DFT results

[r2SCAN ΔSCF on r2SCAN+rVV10 geometries] bare, distorted (100) surface of cubic TaN (remark: its lab check passed, but had no case like this; the thin slab distorts; the surface is metastable, as it has a lower form; its calibration, in a metal, may not carry over): core-level Ta 4f7/2 binding energy (interior line, in the bulk, from the Fermi level, calibrated to one measured line) = 24.02 eV